Calculated properties

[In(H$_2$NSO$_3$)(H$_2$O)$_5$]²⁺(aq), octahedral, singlet, ligand bound by 1 amide N; ligand, in any protonation state: sulfamate
functional: B3LYP-D4/C-PCM with 12 explicit outer waters
mean bond length from In to the ligand's amide N: 2.280 Å
d$_{avg}$(In–OH₂): 2.205 Å
count of donated hydrogen bonds to outer-sphere water: 10
number of solute–outer water hydrogen bonds with the solute as acceptor: 4